r2SCAN gives Th2SnS5 (Pnma) a mass density of 6.61 g/cc, an energy above the convex hull of competing phases of 156 meV atom⁻¹, an E_coh per atom of 5.44 eV atom⁻¹ and an electronic density of states at the Fermi level N(EF) of 0.11 per eV per atom. r2SCAN predicts that Co3Ni2 (P4132) has a mass density of 8.99 g/cc, an energy above the convex hull of competing phases of 99 meV atom⁻¹, an E_coh per atom of 4.62 eV atom⁻¹ and an electronic density of states at the Fermi level N(EF) of 0.98 per eV per atom.